DFT results

PET-MAD-S 1.6 (machine-learned potential) run on CuSSeTl (P-4) (remark: without LO-TO splitting) finished: top optical phonon = 289 cm-1